Calculated properties

compound	system	theory	remark	result
initially bare Cu(111), then modified (added Br: 1.5 per nm²)	recoil ejection of CuBr from the surface, kick along the outward normal to the group CuBr as a whole with ligands that it shared with its neighbours, which has 9 Cu-Cu and 2 Br-Cu bonds to the surface and whose Cu lies 2.02 Å below the highest atom, 0.66 nm² cell at 0 K, one trajectory after a recoil of 5.29 eV	r²SCAN molecular dynamics	-	ΔE$_{pot}$(t = 21.85 fs) 0.64 eV; ΔE$_{pot}$(t = 43.33 fs) 1.39 eV; ΔE$_{pot}$(t = 65.67 fs) 2.08 eV; ΔE$_{pot}$(t = 90.84 fs) 2.87 eV; ΔE$_{pot}$(t = 120.77 fs) 3.43 eV; ΔE$_{pot}$(t = 163.38 fs) 3.95 eV
amorphous HfO2 with 6.7 OH per nm², then modified (OH replaced by F: 0.8 per nm²)	recoil ejection of F from the surface, kick along the outward normal to the F atom, which has 1 F-Hf bond to the surface and is outermost, 1.19 nm² cell at 0 K, one trajectory after a recoil of 8.367 eV	r²SCAN molecular dynamics	the fragment may still share charge with the slab where its flight was stopped; a learned potential made the glass	ΔE$_{pot}$(t = 5.97 fs) 1.05 eV; ΔE$_{pot}$(t = 12.51 fs) 2.41 eV; ΔE$_{pot}$(t = 18.52 fs) 3.30 eV; ΔE$_{pot}$(t = 26.44 fs) 4.13 eV; ΔE$_{pot}$(t = 35.11 fs) 4.81 eV; ΔE$_{pot}$(t = 42.61 fs) 5.22 eV
clean Mo(110) surface	one impact of a neutral 15 eV Ar atom, incident perpendicular to a 0 K slab, targeted 0.1 Å from the uppermost Mo atom, undeflected path passing 0.10 Å from a top Mo atom and 1.47 Å from one 2.1 Å below the top, depths positive below and negative above the uppermost host atom	r²SCAN molecular dynamics	one trajectory, not a mean	ΔE$_{pot}$(t = 1.3 fs) -0.03 eV; ΔE$_{pot}$(t = 8.9 fs) -0.03 eV; ΔE$_{pot}$(t = 16.6 fs) 0.08 eV; ΔE$_{pot}$(t = 24.3 fs) 1.11 eV; ΔE$_{pot}$(t = 35 fs) 11.45 eV; ΔE$_{pot}$(t = 55.1 fs) 4.73 eV
graphite (0001)	one impact of a neutral 5 eV Ar atom, polar angle of incidence 45°, impact parameters of 1.47 Å and 0.92 Å with respect to two first-layer C atoms, surface temperature 0 K, depth counted downward from the top host atom	r²SCAN molecular dynamics	the total energy wasn't well conserved; one trajectory, not a mean	ΔE$_{pot}$(t = 80.6 fs) 1.59 eV; ΔE$_{pot}$(t = 98.8 fs) 1.30 eV; ΔE$_{pot}$(t = 117 fs) 1.23 eV; ΔE$_{pot}$(t = 135.2 fs) 1.45 eV; ΔE$_{pot}$(t = 153.3 fs) 0.89 eV; ΔE$_{pot}$(t = 194.9 fs) 0.38 eV